First-principles data

Within transition-state theory on r²SCAN-D4//PBE0-D3(BJ), the gas-phase reaction Pd(iPr-amd)2 + H2O → Pd(OH)(iPr-amd) + HiPr-amd (iPr-amd: N,N'-diisopropylacetamidinato) (remark: not checked against measurements; the saddle lies below the separated products; the barrier from the reactants' complex may be much higher) is found to have a log10 of the effective first-order rate constant in s⁻¹ for 100 Pa of coreactant at 200 °C of -0.5, a log10 of the effective first-order rate constant in s⁻¹ for 100 Pa of coreactant at 300 °C of 0.1 and a log10 of the effective first-order rate constant in s⁻¹ for 100 Pa of coreactant at 400 °C of 0.4.
the gas-phase reaction TeMe2 + H2O → TeMe(OH) + CH4 was studied in transition-state theory on ωB97M(2)//PBE0-D3(BJ) (remark: not checked against measurements; the barrier from the reactants' complex may be much higher), where its log10 of the effective first-order rate constant in s⁻¹ for 100 Pa of coreactant at 200 °C equals -26.2, its log10 of the effective first-order rate constant in s⁻¹ for 100 Pa of coreactant at 300 °C equals -21.1 and its log10 of the effective first-order rate constant in s⁻¹ for 100 Pa of coreactant at 400 °C equals -17.5.